Computed values

With DFT-LDA, we obtain for the (11-20) surface of LuF3 [P-3m1] (7.7 Å film) a calculated direct band gap of 6.165 eV.
With HSEsol, we obtain for a 2D sheet of MoWTe4 [Cm] (number of layers: 3) a calculated direct band gap of 1.311 eV.
With PW91, we obtain for the (100) surface of Pb5Se3Te2 [C2/m] (19.4 Å film) a calculated direct band gap of 0.547 eV.
Calculations on a 2D sheet of ZnMgCl4 [C2/m] (number of layers: 2) with HSE06@PBE yield a calculated direct band gap of 6.065 eV.
Calculations on a (100) slab of Pb5Se4Te [C2/m] (slab thickness = 12.6 Å) with optB86b-vdW yield a calculated direct band gap of 0.662 eV.
With DFT-LDA, we obtain for a (10-10) slab of ZnO (slab thickness = 11.4 Å) a calculated direct band gap of 0.884 eV. Experiment gives bulk ZnO (P63mc) a band gap of 3.4 eV (298 K).
With HSE06@PBE, we obtain for a (11-20) slab of ZnMgSe2 [P3m1] (slab thickness = 8.3 Å) a calculated direct band gap of 3.194 eV.
With HSE06@PBE, we obtain for a 2D sheet of MoTeSe [C2/m] (thickness 1 layer) a calculated direct band gap of 1.722 eV.